Calculated properties

Compound  Space group  Case  Method  Remark  Result
Ru(0001) (clean surface)  -  reaction Hf(NMe2)4 → Hf(NMe2)3* + NMe2* (Hf(NMe2)4 = tetrakis(dimethylamido)hafnium) at a full inhibitor layer of C6H6 (bound by C6H6 → C6H6*; 2.5 per nm²), 1.57 nm² slab cell, gas phase at 10 Pa  transition-state theory on rev-vdW-DF2//r²SCAN+rVV10  not checked against measurements; from a constrained structure, not a true saddle; includes a rearrangement of the surface; the inhibitors move aside, over an unknown barrier; the product can fall back, so it assumes a further step that takes 1 s; with estimated vibrations  common logarithm of the net per-site reaction rate in s⁻¹ at 150 °C, competition from other reactions ignored -26.7; common logarithm of the net per-site reaction rate in s⁻¹ at 250 °C, competition from other reactions ignored -25.4; common logarithm of the net per-site reaction rate in s⁻¹ at 350 °C, competition from other reactions ignored -24.5
PtAl  P213  free-standing 1.46 nm thick (100) film, 12 atomic layers, both faces Al/Pt-terminated and cut 0.92 Å above the next Al/Pt layer, 300 K, current along the less conductive in-plane <100> axis  PBEsol on rescaled r²SCAN geometries  not checked against measurements  ballistic conductance per unit width G/W 4.70 G₀/nm; G_ballistic/A 0.250 ×10¹⁵ S/m²; ballistic conductance per area normalized to the bulk value 1.20; conductivity ratio σ/σ_bulk assuming equal, constant relaxation times 1.20
single gas-phase pair of neutral H and Mo atoms  -  lowest electronic state found, unrestricted calculation  scalar-relativistic r²SCAN  -  mean-square total spin ⟨S²⟩ at a distance of 0.6 Å 8.75; mean-square total spin ⟨S²⟩ at a distance of 0.7 Å 8.75; mean-square total spin ⟨S²⟩ at a distance of 0.8 Å 8.75; mean-square total spin ⟨S²⟩ at a distance of 0.9 Å 8.75; mean-square total spin ⟨S²⟩ at a distance of 1 Å 8.75; mean-square total spin ⟨S²⟩ at a distance of 1.1 Å 8.75
chlorinated m-HfO₂(-111) (2.3 terminal Cl/nm², 6.9 bridging Cl/nm²)  -  reaction Cl* + MoOCl4 → MoOCl5* (bound by one of its O in the place of that Cl), A = 1.31 nm² per cell  rev-vdW-DF2//r²SCAN+rVV10  r2SCAN+rVV10 missed its lab check on barriers; includes the strain of a crowded layer  surface reaction barrier starting from the adsorbed state 0.89 eV; transition-state energy referenced to the reactants at infinite separation 0.37 eV
CH₃CH₂C* dissociation into CH₃CHC* + H* on ScSi(010) (Sc/Si termination, c < a < b setting)  -  -  optB88-vdW//rev-vdW-DF2  not checked against measurements; the program warned about an electronic state  reaction energy for separately adsorbed reactants and products -0.10 eV
gaseous TiMeCl2  -  name: dichloro(methyl)titanium  ωB97M-V without VV10//ωB97X-D3(BJ)  -  permanent dipole moment (PDM) 1.63 D
non-crystalline Si₂N₂O  -  reaction Si-N + H2 → Si-H + H-N of one molecule with one Si-N bond, local geometry of one site picked for low-energy transition and final states: 1.88 Å bond from the attacked Si (4 N ligands) to the leaving N (bound to 3 Si, angles to the bond 89° and 156°)  rev-vdW-DF2 on r²SCAN+rVV10 geometries  not checked against measurements; a learned potential made the glass  initial-state energy (molecule next to the bond) referenced to the free gas and the bare glass 0.59 eV
amorphous SiO₂ with 4.1×10¹⁴ OH/cm²  -  reaction [C2H3O2]* + Ru(acac)2(CO)2 → [C2H3O2]Ru(acac)2(CO)* + CO (Ru(acac)2(CO)2 = bis(acetylacetonato)dicarbonylruthenium) at a full inhibitor layer of acetic acid (bound by AcOH + OH* → C2H3O2* + H2O; 3.4 per nm²), A = 1.45 nm² per cell  r²SCAN+rVV10  not checked against measurements; one patch of a glass that a learned potential made; the separated products may be too high; the slab has a lower form  ΔE, separated reactants → separated products 0.67 eV
W(110) (clean surface)  -  (cyclopentadienyl)tris(dimethylamido)hafnium adsorbed on a full inhibitor layer of hexafluoroacetylacetone (enol) (bound by Hhfac → C5HO2F6* + ½ H2; 2.0 per nm²), less one molecule per cell,, A = 1.48 nm² per cell  optB88-vdW//r²SCAN+rVV10  not checked against measurements  non-dissociative adsorption energy (negative if bound) -2.39 eV
a free-standing (110) film of 3 cation layers cut from rutile (P42/mnm) SnO2  -  bare  r²SCAN on r²SCAN+rVV10 geometries  not checked against measurements  surface energy per unit area (mean of both faces) 1.4 J m⁻²; energy with the rutile-structured bulk (P42/mnm) taken as zero 617.5 meV per cation; magnitude of the vacuum potential step across the slab 0.00 eV
amorphous InGaZnO₄ (a-InGaZnO₄)  -  In atom (with a share of the trapped electrons; neighbours O at 2.08, 2.10 and 2.36 Å; nearest metal Zn at 2.93 Å; 3.27 Å from the defect) at an O vacancy holding one H (charge -1; as H on metal; the missing O was bonded to 2 In, 1 Ga and 1 Zn; nearest metals Zn at 1.6 Å, Ga at 2.2 Å, In at 2.4 Å, Ga at 3.1 Å and In at 3.3 Å)  r²SCAN  a learned potential made the glass; metals trap two of the electrons, and in HSE06 such forms are almost never as stable as charge +1  change in s-orbital occupation in the atomic sphere relative to the same atom in the defect-free structure 0.19
hydrogen interstitial defect in amorphous In-Ga-Zn oxide of metal composition In:Ga:Zn = 1:1:2  -  Zn–H–Zn bridge in charge state -1, bonds of 1.60 and 1.91 Å, min. H···O separation 2.60 Å  r²SCAN  a learned potential made the glass; this method's wavenumbers just missed their lab check  maximum harmonic vibrational wavenumber of H 1612 cm⁻¹; H Bader charge -0.44 e
isolated Zr⁰–Zr⁰ atom pair  -  lowest-energy electronic solution found, classical scattering integral over the repulsive part of the pair potential, energy as E_CM  scalar-relativistic ωB97M-V  not checked against measurements  MTCS at 100 eV 4.74 Å²; MTCS at 300 eV 3.07 Å²; MTCS at 1000 eV 1.68 Å²; MTCS at 3000 eV 0.868 Å²
amorphous InZnO_x (In/Zn = 5/1)  -  O atom (bonded to 3 In and 1 Zn; 3.60 Å from the defect) at interstitial H (charge +1; as a hydroxyl; nearest metals Zn at 2.6 Å, In at 2.7 Å, Zn at 2.8 Å, In at 2.9 Å and In at 3.2 Å)  HSE06 on r²SCAN geometries  such values missed their lab check; a learned potential made the glass  ¹⁷O quadrupole coupling constant (C_Q) 3.51 MHz
single gas-phase pair of neutral Be and O atoms  -  lowest-energy electronic solution found, classical scattering integral over the repulsive part of the pair potential, energy as E_CM  scalar-relativistic MP2  not checked against measurements  MTCS at 100 eV 1.09 Å²; MTCS at 300 eV 0.460 Å²; MTCS at 1000 eV 0.159 Å²
hcp Ru(10-10) substrate with a thin melt-and-quench SiO₂ coating  -  39 at./nm² overlayer, 2-sample average, termination with as-cut d_12 = 0.78 Å, surface cell A = 92 Å²  r²SCAN + Boltzmann transport  this method missed its lab check; a learned potential made the layer  1 − p, with p the Fuchs specularity parameter (0 for specular reflection) 0.810; dρ/d(1/t) per surface in the thick-film limit, averaged over transport directions 5.48 μΩ cm nm; excess resistivity × film thickness per surface, thick-film limit, for current flow along [1-210] 7.16 μΩ cm nm; excess resistivity × film thickness per surface, thick-film limit, for current flow along [0001] 3.79 μΩ cm nm
wurtzite AlN with 16.7% B on the cation sublattice  -  (0001) epitaxial film, biaxial strain of +1%, alloy modelled by one Al₄₀B₈N₄₈ SQS, spatially uniform P reversal passing through hexagonal BN-like layers  LDA  the same calculation in r2SCAN+rVV10 missed its lab check; real films switch at far lower fields  E_c,int from the path's maximum slope, forward direction 34.7 MV/cm; backward-switching intrinsic E_c, from the steepest gradient of the energy–polarization path 34.4 MV/cm
α-Al₂O₃  R-3c  phosphorus at the aluminum position  r²SCAN with HSE06 band edges  -  zero-phonon energy for hole capture at a centre of charge 0 4.57 eV; lattice relaxation energy for hole capture by the 0 charge state 1.64 eV; average phonon energy for hole capture in charge state 0 82 meV; lower bound to the Huang-Rhys S factor for hole capture at a centre in charge state 0 20.1; classical nonradiative hole-trapping barrier (defect charge 0 before capture) 1.31 eV; FWHM at room temperature of the luminescence from hole capture by a centre of charge 0 0.90 eV
gas-phase formation of Ga(SiHCl₂)F₂ and HF from GaF₃ and SiH₂Cl₂ by silylation  -  -  ωB97M-V//ωB97X-D3(BJ)  not checked against measurements  enthalpy barrier at 298 K with respect to the free reactants on the singlet potential energy surface 137.1 kJ mol⁻¹
adsorbate-free Ag(111) surface  -  ordered monolayer of the thiol C4H10S (R-SH → RS* + ½ H2, R = butyl), molecules packed at 4.63 per nm², 1 to a cell  BEEF-vdW on rev-vdW-DF2 geometries  not checked against measurements; without the metal adatoms that real thiolates bind  ΔE_rxn per molecule (vs uncoated surface + gas, negative if favourable) -0.50 eV
Y,Ta-codoped polar orthorhombic ZrO₂ (Pca2₁) with 3.12% Y and 3.12% Ta on the cation sites  -  zero stress, one Zr₃₀YTaO₆₄ SQS supercell, coherent switching, oxygen moving across the cation planes, Pbcm pathway  PBEsol  not checked against measurements  barrier height for polarization switching 135.1 meV per formula unit; E_reversed − E_initial (dopants fixed in place) 0.0 meV per formula unit; c-axis spontaneous polarization, half the polarization change on switching 66.5 μC/cm²
the reaction HCN* → CH* + N* on Si-terminated NbSi2(10-12)  -  -  rev-vdW-DF2  not checked against measurements; the surface itself rearranges  reaction energy for separately adsorbed reactants and products -0.70 eV
a shorted capacitor of wurtzite ZnO (0001) between Nb-ended NbN(111) electrodes  -  8 cation planes thick, rock-salt NbN strained to fit the film, single domain, planes counted from the interface that the polarization points away from  r²SCAN+rVV10  not checked against measurements; an interface reacted  layer-resolved out-of-plane cation–anion polar shift (cation layer 7) 0.75 Å; layer-resolved out-of-plane cation–anion polar shift (cation layer 8) -1.99 Å
L12 Al₃Sc  Pm-3m  tantalum at the scandium position  RPBE  not checked against measurements  defect relaxation volume -7.3 Å^3; formation energy sensitivity to equibiaxial tensile strain in the (001) plane, ∂E_form/∂ε 59 meV/%; strain coefficient of the formation energy for uniaxial stress along [100], tension positive 24 meV/%